Simulation summary

formula	space group	system	method	remark	formation enthalpy [eV]
TlMnSbI6	P312	neutral Li interstitial, 27-atom cell, from the pure elements	GGA-PBEsol	-	-0.80
HfNi6Si4	P-6m2, No. 187	neutral V_Si center (9-fold site), 33-atom cell, from the pure elements	HSE06 hybrid DFT	doubtful: it includes the strain energy of another functional's geometry	3.12
In3Ga3AlSb7	Cm, No. 8	neutral In_Ga center (site 2 of 3), 42-atom cell, from the pure elements	HSE06 hybrid DFT	doubtful: it includes the strain energy of another functional's geometry	-0.01
LaFe2Si	R3m, No. 160	neutral Si_Fe center (site 1 of 2), 32-atom cell, from the pure elements	PET-OMat-S (machine-learned potential)	-	-1.06
MgHg2Te3	P3m1, No. 156	neutral V_Te center (site 1 of 6), 48-atom cell, from the pure elements	r²SCAN+D3(BJ)	doubtful: it includes the strain energy of another functional's geometry	1.44
RbCrSe2	R3m, No. 160	neutral V_Se center (site 1 of 2), 28-atom cell, from the pure elements	HSE06 hybrid DFT	doubtful: it includes the strain energy of another functional's geometry	2.73
HfZrAu2	P4mm, No. 99	neutral Au_Hf center, 32-atom cell, from the pure elements	PET-OMat-S (machine-learned potential)	-	1.25
AuCu4Si	C2/m, No. 12	neutral V_Si center, 24-atom cell, from the pure elements	r2SCAN meta-GGA	doubtful	0.19